Computed values

Experiment gives RuO2 (P42/mnm) a plasma energy of 5.22 eV (Drude term of Drude-Lorentz fit, bulk). Calculations on RuO2 (P42/mnm) with DFT-PBEsol yield a ρph(300 K) along the most conductive axis of 40.37 μΩ·cm, an electrical resistivity anisotropy ratio (max/min) of 1.03, a resistivity due to phonon scattering at 77 K, calculated with Ziman's formula of 2.49 μΩ·cm, a temperature coefficient of resistivity (TCR) due to electron-phonon scattering at 300 K of 0.484 % per K, a Drude scattering time τ at 300 K of 9.1 fs and a PBEsol plasma energy of 3.64 eV. Calculations on AuBe5-type ZrNi5 (F-43m) with DFT-PBEsol yield a ρph(300 K) along the most conductive axis of 24.53 μΩ·cm, an average current spin polarisation with electron–phonon scattering alone of 25 %, an unsigned mean current spin polarisation with phonon scattering alone of 25 % and a maximum spin polarization of the phonon-limited current over all directions of 25 %. With DFT-PBEsol, we obtain for Laves phase KBi2 a ρph(300 K) along the most conductive axis of 26.85 μΩ·cm, an electrical resistivity anisotropy ratio (max/min) of 1.00, a resistivity due to phonon scattering at 77 K, calculated with Ziman's formula of 6.38 μΩ·cm, a temperature coefficient of resistivity (TCR) due to electron-phonon scattering at 300 K of 0.34 % per K, a Drude scattering time τ at 300 K of 4.4 fs and a PBEsol plasma energy of 6.40 eV.